collision-limit rate theory on ωB97M-V//ωB97X-D3(BJ) gives the gas-phase abstraction Hf(CH3O)4 + Br → Hf(CH3O)3(HCHO) + HBr (remark: not checked against measurements; no saddle was found, and the real rate may be far lower) a log10 per-collision reaction probability (upper bound, 100 °C, high-pressure limit) of -1.6, a log10 per-collision reaction probability (upper bound, 200 °C, high-pressure limit) of -0.6, a log10 per-collision reaction probability (upper bound, 300 °C, high-pressure limit) of -0.2 and a log10 per-collision reaction probability (upper bound, 400 °C, high-pressure limit) of -0.1.
collision-limit rate theory on ωB97M-V//ωB97X-D3(BJ) predicts that gas-phase ligand exchange between ZrH2Cl2 and BH3 to form ZrH3Cl and BH2Cl (remark: not checked against measurements; no saddle was found, and the real rate may be far lower; the pair may be trapped as a complex) has a log10 per-collision reaction probability (upper bound, 100 °C, high-pressure limit) of -16.2, a log10 per-collision reaction probability (upper bound, 200 °C, high-pressure limit) of -12.7, a log10 per-collision reaction probability (upper bound, 300 °C, high-pressure limit) of -10.4 and a log10 per-collision reaction probability (upper bound, 400 °C, high-pressure limit) of -8.8.
collision-limit rate theory on ωB97M-V//ωB97X-D3(BJ) gives the gas-phase reaction In(NH2)Cl2 + NH3 → In(NH2)2Cl + HCl (remark: this method missed its lab check on rates; no saddle was found, and the real rate may be far lower) a log10 per-collision reaction probability (upper bound, 100 °C, high-pressure limit) of -13.8, a log10 per-collision reaction probability (upper bound, 200 °C, high-pressure limit) of -10.9, a log10 per-collision reaction probability (upper bound, 300 °C, high-pressure limit) of -9.0 and a log10 per-collision reaction probability (upper bound, 400 °C, high-pressure limit) of -7.6.
collision-limit rate theory on ωB97M-V//ωB97X-D3(BJ) gives gas-phase ligand exchange between TaH2F3 and BH3 to form TaH3F2 and BH2F (remark: not checked against measurements; no saddle was found, and the real rate may be far lower; the pair may be trapped as a complex) a log10 per-collision reaction probability (upper bound, 100 °C, high-pressure limit) of -1.9, a log10 per-collision reaction probability (upper bound, 200 °C, high-pressure limit) of -1.4, a log10 per-collision reaction probability (upper bound, 300 °C, high-pressure limit) of -1.1 and a log10 per-collision reaction probability (upper bound, 400 °C, high-pressure limit) of -0.9.
collision-limit rate theory on ωB97M-V//ωB97X-D3(BJ) predicts that gas-phase ligand exchange between Ti(C2H5)2F2 and Zn(C2H5)2 to form Ti(C2H5)3F and Zn(C2H5)F (remark: not checked against measurements; no saddle was found, and the real rate may be far lower) has a log10 per-collision reaction probability (upper bound, 100 °C, high-pressure limit) of -15.0, a log10 per-collision reaction probability (upper bound, 200 °C, high-pressure limit) of -11.8, a log10 per-collision reaction probability (upper bound, 300 °C, high-pressure limit) of -9.7 and a log10 per-collision reaction probability (upper bound, 400 °C, high-pressure limit) of -8.3.
collision-limit rate theory on ωB97M-V//ωB97X-D3(BJ) gives the gas-phase reaction between ScBr3 and SiF2 yielding the insertion product Sc(SiBrF2)Br2 (remark: this method missed its lab check on rates; no saddle was found, and the real rate may be far lower; a species has a lower isomer; one step's saddle wasn't found in DFT; may be far slower at low pressure; the bond is only partly broken in the product) a log10 per-collision reaction probability (upper bound, 400 °C, high-pressure limit) of -0.1.
collision-limit rate theory on ωB97M-V//ωB97X-D3(BJ) gives the gas-phase protolysis Cu(hfac)(vtms) + CH3OH → Cu(CH3O)(vtms) + Hhfac (Hhfac: hexafluoroacetylacetone (enol), hfac: hexafluoroacetylacetonate, vtms: vinyltrimethylsilane, SiC5H12) (remark: this method missed its lab check on rates; no saddle was found, and the real rate may be far lower) a log10 per-collision reaction probability (upper bound, 100 °C, high-pressure limit) of -18.3, a log10 per-collision reaction probability (upper bound, 200 °C, high-pressure limit) of -14.1, a log10 per-collision reaction probability (upper bound, 300 °C, high-pressure limit) of -11.4 and a log10 per-collision reaction probability (upper bound, 400 °C, high-pressure limit) of -9.5.
collision-limit rate theory on ωB97M-V//ωB97X-D3(BJ) predicts that the gas-phase protolysis Sc(acac)3 + CH3OH → Sc(CH3O)(acac)2 + Hacac (Hacac: acetylacetone (enol), acac: acetylacetonate) (remark: this method missed its lab check on rates; no saddle was found, and the real rate may be far lower) has a log10 per-collision reaction probability (upper bound, 100 °C, high-pressure limit) of -9.1, a log10 per-collision reaction probability (upper bound, 200 °C, high-pressure limit) of -6.9, a log10 per-collision reaction probability (upper bound, 300 °C, high-pressure limit) of -5.5 and a log10 per-collision reaction probability (upper bound, 400 °C, high-pressure limit) of -4.5.
collision-limit rate theory on ωB97M-V//ωB97X-D3(BJ) gives the gas-phase reaction Al(CH3O)2F + CH3OH → Al(CH3O)3 + HF (remark: this method missed its lab check on rates; no saddle was found, and the real rate may be far lower) a log10 per-collision reaction probability (upper bound, 100 °C, high-pressure limit) of -8.0, a log10 per-collision reaction probability (upper bound, 200 °C, high-pressure limit) of -6.7, a log10 per-collision reaction probability (upper bound, 300 °C, high-pressure limit) of -5.8 and a log10 per-collision reaction probability (upper bound, 400 °C, high-pressure limit) of -5.2.
collision-limit rate theory on ωB97M-V//ωB97X-D3(BJ) gives the gas-phase ligand exchange Ga(CH3)3 + Al(N(CH3)2)3 → Ga(N(CH3)2)(CH3)2 + Al(N(CH3)2)2(CH3) (remark: not checked against measurements; no saddle was found, and the real rate may be far lower; the pair may be trapped as a complex) a log10 per-collision reaction probability (upper bound, 100 °C, high-pressure limit) of -1.2, a log10 per-collision reaction probability (upper bound, 200 °C, high-pressure limit) of -0.8, a log10 per-collision reaction probability (upper bound, 300 °C, high-pressure limit) of -0.6 and a log10 per-collision reaction probability (upper bound, 400 °C, high-pressure limit) of -0.4.
collision-limit rate theory on ωB97M-V//ωB97X-D3(BJ) gives the gas-phase reaction TiH2F2 + H2 → TiH3F + HF (remark: this method missed its lab check on rates; no saddle was found, and the real rate may be far lower) a log10 per-collision reaction probability (upper bound, 100 °C, high-pressure limit) of -30.2, a log10 per-collision reaction probability (upper bound, 200 °C, high-pressure limit) of -23.7, a log10 per-collision reaction probability (upper bound, 300 °C, high-pressure limit) of -19.5 and a log10 per-collision reaction probability (upper bound, 400 °C, high-pressure limit) of -16.6.
collision-limit rate theory on ωB97M-V//ωB97X-D3(BJ) predicts that the gas-phase ligand exchange ScH2Cl + BH3 → ScH3 + BH2Cl (remark: not checked against measurements; no saddle was found, and the real rate may be far lower; the pair may be trapped as a complex) has a log10 per-collision reaction probability (upper bound, 100 °C, high-pressure limit) of -18.3, a log10 per-collision reaction probability (upper bound, 200 °C, high-pressure limit) of -14.4, a log10 per-collision reaction probability (upper bound, 300 °C, high-pressure limit) of -12.0 and a log10 per-collision reaction probability (upper bound, 400 °C, high-pressure limit) of -10.2.